First-principles data

PET-OMat-S (machine-learned potential) predicts that Fe5Sb2As2 (Imm2, no. 44) has a formation energy of 0.03 eV per atom.

SevenNet-0 (machine-learned potential) gives BaSeAs2O8 (C2/m, no. 12) a formation energy of -1.34 eV per atom.

SevenNet-l3i5 (machine-learned potential) gives Ba8Ga3FeSe4 (Cm) a formation energy of -1.08 eV per atom.

OFR2 gives Al2B2N3As (Cm, no. 8) (remark: doubtful: it includes the strain energy of another functional's geometry) a formation energy of -0.64 eV per atom.

LDA predicts that Fe2Ru3Co4Ni (Pm) (remark: doubtful: it includes the strain energy of another functional's geometry) has a formation energy of 0.17 eV per atom.

optPBE-vdW predicts that Co7Pd2Ni (P3m1) has a formation energy of 0.07 eV per atom.

HSE06 predicts that Ga2Co4Mn2C (I4/mmm, no. 139) (remark: doubtful: it includes the strain energy of another functional's geometry) has a formation energy of -0.02 eV per atom.

SevenNet-0+D3(BJ) (machine-learned potential) gives scandium tantalate (Pmn21, no. 31) a formation energy of -3.11 eV per atom.

r²SCAN gives Pb2SrC3O9 (C2, no. 5) a formation energy of -1.81 eV per atom.

r²SCAN predicts that MoScMgO4 (Imma, no. 74) has a formation energy of -2.74 eV per atom.

MACE-MPA-0 (machine-learned potential) predicts that AgNbTaS4 (P3m1, no. 156) (remark: doubtful: it includes the strain energy of another functional's geometry) has a formation energy of -0.87 eV per atom.

vdW-DF-C09 gives LiBaAlF6 (P312) (remark: doubtful: it includes the strain energy of another functional's geometry) a formation energy of -3.70 eV per atom.